Calculated properties

Calculations on [Au(C$_{2}$H$_{2}$N$_{3}$)$_{2}$]⁻(aq) (linear, singlet, ligand bound by 2 ring N; ligand, in any protonation state: 1,2,4-triazole) with B3LYP-D4/C-PCM with no outer waters yield a highest normal-mode frequency (harmonic) of 3252 cm^-1.

With B3LYP-D4/C-PCM with no outer waters, we obtain for [Mn(C$_{4}$H$_{3}$O$_{6}$)(H$_{2}$O)$_{3}$]⁻(aq) (octahedral, sextet, ligand bound by 1 alcohol O and 2 carboxyl O, protonated at alcohol O; ligand, in any protonation state: L-tartrate) a highest normal-mode frequency (harmonic) of 3835 cm^-1.

With B3LYP-D4/C-PCM with no outer waters, we obtain for the aqueous [VO(C$_{6}$H$_{6}$O$_{7}$)(OH)(H$_{2}$O)] complex (distorted octahedral, singlet, ligand bound by 1 alcohol O and 2 carboxyl O, protonated at carboxyl O ×2; ligand, in any protonation state: citrate) a highest normal-mode frequency (harmonic) of 3800 cm^-1.

With B3LYP-D4/C-PCM with no outer waters, we obtain for [Ca(C$_{2}$O$_{4}$)(OH)(H$_{2}$O)$_{6}$]⁻(aq) (distorted dodecahedral, singlet, ligand bound by 1 carboxyl O; ligand, in any protonation state: oxalate) a highest normal-mode frequency (harmonic) of 3848 cm^-1.

Calculations on Cu(C$_{3}$H$_{4}$N$_{2}$)$_{3}$⁺ (aq) (trigonal planar, singlet, ligand bound by 3 ring N, protonated at ring N ×3; ligand, in any protonation state: imidazole) with B3LYP-D4/C-PCM with no outer waters yield a highest normal-mode frequency (harmonic) of 3601 cm^-1.

With B3LYP-D4/C-PCM with no outer waters, we obtain for aqueous [Pd(C3H3O4)(H2O)3]⁺ (square planar, singlet, ligand bound by 1 carboxyl O, protonated at carboxyl O; ligand, in any protonation state: malonate) a highest normal-mode frequency (harmonic) of 3771 cm^-1.

Calculations on Y(H$_{3}$SiO$_{4}$)(OH)(H$_{2}$O)$_{6}$⁺ (aq) (square antiprismatic, singlet, ligand bound by 1 O, protonated at O ×3; ligand, in any protonation state: silicate) with B3LYP-D4/C-PCM with no outer waters yield a highest normal-mode frequency (harmonic) of 3840 cm^-1.

Calculations on aqueous [Ti(H3SiO4)2(OH)3(H2O)]⁻ (octahedral, singlet, ligand bound by 2 O, protonated at O ×6; ligand, in any protonation state: silicate) with B3LYP-D4/C-PCM with no outer waters yield a highest normal-mode frequency (harmonic) of 3834 cm^-1.

With B3LYP-D4/C-PCM with no outer waters, we obtain for Ir(SO$_{4}$)(H$_{2}$O)$_{5}$⁺ (aq) (octahedral, singlet, ligand bound by 1 sulfuryl O; ligand, in any protonation state: sulfate) a highest normal-mode frequency (harmonic) of 3768 cm^-1.

Calculations on aqueous [Zr(C7H4O3)(H2O)6]²⁺ (square antiprismatic, singlet, ligand bound by 1 carboxyl O and 1 phenolic O; ligand, in any protonation state: salicylate) with B3LYP-D4/C-PCM with no outer waters yield a highest normal-mode frequency (harmonic) of 3813 cm^-1.

Calculations on the aqueous [Ru(C$_{3}$H$_{4}$N$_{2}$)$_{2}$(OH)(H$_{2}$O)$_{3}$]²⁺ ion (octahedral, doublet, ligand bound by 2 ring N, protonated at ring N ×2; ligand, in any protonation state: pyrazole) with B3LYP-D4/C-PCM with no outer waters yield a highest normal-mode frequency (harmonic) of 3800 cm^-1.

Calculations on the aqueous [Cu(C$_{3}$H$_{5}$O$_{3}$)(H$_{2}$O)$_{2}$] complex (distorted T-shaped, singlet, ligand bound by 1 carboxyl O, protonated at alcohol O; ligand, in any protonation state: L-lactate) with B3LYP-D4/C-PCM with no outer waters yield a highest normal-mode frequency (harmonic) of 3814 cm^-1.

Calculations on [TeO(H$_{3}$SiO$_{4}$)$_{2}$(OH)$_{3}$]⁻(aq) (octahedral, singlet, ligand bound by 2 O, protonated at O ×6; ligand, in any protonation state: silicate) with B3LYP-D4/C-PCM with no outer waters yield a highest normal-mode frequency (harmonic) of 3817 cm^-1.

With B3LYP-D4/C-PCM with no outer waters, we obtain for the aqueous [TiO(C$_{2}$H$_{4}$O$_{2}$)$_{2}$(H$_{2}$O)$_{3}$]²⁺ ion (distorted octahedral, singlet, ligand bound by 2 carboxyl O, protonated at carboxyl O ×2; ligand, in any protonation state: acetate) a highest normal-mode frequency (harmonic) of 3808 cm^-1.

Calculations on the aqueous [Mn(CH$_{2}$N$_{5}$)(OH)(H$_{2}$O)$_{4}$] complex (distorted octahedral, sextet, ligand bound by 1 ring N; ligand, in any protonation state: 5-aminotetrazolate) with B3LYP-D4/C-PCM with no outer waters yield a highest normal-mode frequency (harmonic) of 3834 cm^-1.

Calculations on the aqueous [Ru(C$_{5}$H$_{7}$O$_{2}$)(OH)$_{3}$(H$_{2}$O)] complex (octahedral, triplet, ligand bound by 2 carbonyl O; ligand, in any protonation state: acetylacetonate) with B3LYP-D4/C-PCM with no outer waters yield a highest normal-mode frequency (harmonic) of 3789 cm^-1.

With B3LYP-D4/C-PCM with no outer waters, we obtain for [TeO(H$_{2}$PO$_{4}$)$_{2}$(OH)$_{3}$]⁻(aq) (octahedral, singlet, ligand bound by 2 phosphoryl O, protonated at phosphoryl O ×4; ligand, in any protonation state: phosphate) a highest normal-mode frequency (harmonic) of 3728 cm^-1.